Simulation summary

Q: What does r²SCAN give for Gd3Ni2 (R-3, no. 148) (species: H2)?
A: The energy released on H2 uptake is 2.20 eV per molecule and the first-step gravimetric H2 capacity is 0.34 %.

Q: What does r²SCAN give for SrGdPt2 (Pmmn) (species: H2 O2)?
A: The energy released on H2 uptake is 1.30 eV per molecule, the first-step gravimetric H2 capacity is 0.11 %, the energy released on O2 uptake is 10.53 eV per molecule and the first-step gravimetric O2 capacity is 0.8 %.